{"compound": "cubic RuTi", "space_group": "Pm-3m", "system": "cadmium diffusion via vacancies, Ru-site substitutional–vacancy pair, vacancy also on the Ru site", "method": "DFT-r2SCAN", "cadmium Bader net charge in the minimum-energy state [e]": -0.63, "magnetic moment of Cd in the lowest-energy state [μB]": 0, "defect relaxation volume in the ground state [Å³]": 2.7, "shortest Cd–Ti interatomic distance in the most stable configuration [Å]": 2.71, "shortest Cd–Ru interatomic distance in the most stable configuration [Å]": 3.04}
{"compound": "zinc-blende CdTe", "space_group": "F-43m", "system": "interstitial H, charge -1, atom: Cd with 1 H at 1.95 Å, 4 Te at 2.84 to 3.33 Å and 1 Cd at 3.35 Å, 2.0 Å from the defect", "method": "DFT-r2SCAN", "net Bader charge on Cd in the ground state [e]": 0.66, "Δq_Bader(Cd) relative to the pristine bulk [e]": 0.06}
{"compound": "hexagonal AlCTi₂", "space_group": "P6₃/mmc", "system": "Cd_Al defect", "method": "DFT-r2SCAN", "net Bader charge of cadmium [e]": -1.07, "Cd magnetic moment [μB]": 0, "relaxation volume [Å³]": 4.5, "nearest Cd–Ti separation [Å]": 2.91, "nearest Cd–Al separation [Å]": 3.07}
{"compound": "hexagonal NbSi₂", "space_group": "P6₂22", "system": "Cd_Si defect", "method": "DFT-r2SCAN", "net Bader charge of cadmium [e]": -0.14, "Cd magnetic moment [μB]": 0, "relaxation volume [Å³]": 8.9, "nearest Cd–Si separation [Å]": 2.64, "nearest Cd–Nb separation [Å]": 2.72}
{"compound": "orthorhombic IrSi", "space_group": "Pnma", "system": "single additional Cd atom, having replaced one Ir by kick-out, that Ir pushed off its site", "method": "DFT-r2SCAN", "net Bader charge of cadmium [e]": 0.42, "Cd magnetic moment [μB]": 0, "relaxation volume [Å³]": 26.0, "nearest Cd–Si separation [Å]": 2.52, "nearest Cd–Ir separation [Å]": 2.62}